Computed values

r2SCAN+rVV10 run on ordered Sn0.5Ge0.5S(010) surface (No. 8), thickness t = 7.9 Å finished: ionization potential = 5.00 eV
r2SCAN meta-GGA run on Ta2O5 (Cmmm), (010) surface, 19.5 Å film finished: ionization potential = 5.86 eV
WC run on TiCu4S4(001) surface (No. 121), thickness t = 10.5 Å finished: ionization potential = 5.78 eV
DFT-LDA run on Ga2Ge2O7 (C2/c), (001) surface, 9.3 Å film finished: ionization potential = 7.62 eV
rVV10 run on AuHO2 (No. 31), freestanding sheet, thickness of 5 layers (remark: doubtful) finished: ionization potential = 6.42 eV
HSE06@PBE run on SiGe (C2/c), (001) surface, 11.1 Å film, hydrogen-capped finished: ionization potential = 5.13 eV
PBE0@PBE run on chlorargyrite (AgCl), (001) face, thickness t = 10.9 Å finished: ionization potential = 7.14 eV [observed: AgCl (Fm-3m): ionisation energy 6 eV (photoemission threshold)]
HSE06 hybrid DFT run on Bi2Te3, V_Te^0 (3-fold site) in a sheet, cell size N_atoms = 35 finished: ionization potential = 5.15 eV
DFT (PBEsol) run on SrTe, (110) film, about 9 Å thick finished: ionization potential = 4.26 eV
revPBE run on ordered CdSe0.8Te0.2(100) surface (No. 119), thickness t = 6.7 Å finished: ionization potential = 5.32 eV
DFT (PBEsol) run on AlGaNAs(11-20) surface (No. 160), thickness t = 5.3 Å finished: ionization potential = 4.84 eV
r2SCAN meta-GGA run on ZnTiAs2S8 (C2), sheet, 2 layers finished: ionization potential = 6.17 eV
PBEsol+D3 run on tetradymite-type Sb2SeTe2 (No. 166), freestanding sheet, thickness of 2 layers finished: ionization potential = 4.63 eV
HSE06@PBE run on InGaSeTe, sheet (remark: doubtful) finished: ionization potential = 5.77 eV
DFT (PBEsol) run on PdSeS (P21/c), (010) surface, 8.6 Å film finished: ionization potential = 4.84 eV
RPBE+D3 run on InTe (No. 160), freestanding sheet, thickness of 2 layers finished: ionization potential = 5.01 eV